- Al5BaLa4 (space group P4/mmm, #123): r2SCAN meta-GGA real part of the relative permittivity at 633 nm -3.7, ε″(633 nm) 23
- Cs2Fe2Br7 (space group Cm): r2SCAN+U+rVV10 valence-band separation Ev1 − Ev2 within the VBM spin channel 0.56 eV, energy spacing ΔE between the α- and β-spin valence-band tops 0.37 eV
- Br4Cs3Tl (space group P2/c, #13): r2SCAN+rVV10 calculated band-gap energy 4.20 eV
- CaGa4Pt3 (space group P4/mmm, #123): r2SCAN meta-GGA 5d-projected electron count per Pt site in the occupied bands 9.0, occupied Pt 5d band centre relative to EF -3.76 eV, 4s-projected electron count per Ga site in the occupied bands 1.2, occupied Ga 4s band centre relative to EF -6.87 eV, 4p-projected electron count per Ga site in the occupied bands 2.1, occupied Ga 4p band centre relative to EF -3.98 eV
- K2SSeTl (space group P21/m, #11): HSE06 hybrid DFT calculated band-gap energy 0.00 eV
- C16H10Cu3N7S3 (space group P1): r2SCAN+rVV10 elastic constant C44 10.3 GPa, elastic constant C55 9.0 GPa, elastic constant C66 7.2 GPa, elastic constant C14 0.6 GPa, elastic constant C15 -5.1 GPa, elastic constant C16 -6.2 GPa
- PPt5Zn (space group P4/mmm, #123): r2SCAN meta-GGA 5d-projected electron count per Pt site in the occupied bands 9.0, occupied Pt 5d band centre relative to EF -3.35 eV, 3d-projected electron count per Zn site in the occupied bands 10, occupied Zn 3d band centre relative to EF -6.92 eV, 3p-projected electron count per P site in the occupied bands 3.5, occupied P 3p band centre relative to EF -6.10 eV
- Ag8Ca3Zn3 (space group Immm, #71): r2SCAN meta-GGA atomic volume 20.6 Å^3/atom
- Mg3Ni2Ga3 (space group Cmcm): r2SCAN meta-GGA Ni 3d contribution to N(EF) in states per eV per Ni atom 0.41, Ga 4s contribution to N(EF) in states per eV per Ga atom 0.067, Ga 4p contribution to N(EF) in states per eV per Ga atom 0.51
- Ni4Cu3Zn2 (space group C2/m): r2SCAN meta-GGA Ni 3d contribution to N(EF) in states per eV per Ni atom 0.72, Cu 3d contribution to N(EF) in states per eV per Cu atom 0.11, Zn 3d contribution to N(EF) in states per eV per Zn atom 0.011
- B2Nb5Sn (space group I4/mcm, #140): r2SCAN meta-GGA interband ε2 at 3 eV 16, interband ε2 at 5 eV 12
- AcRbS3Sn (space group P21/m, #11): r2SCAN+rVV10 effective mass of holes in the b direction 0.44 m_0, hole mass mh at 6 degrees from [101] 15 m_0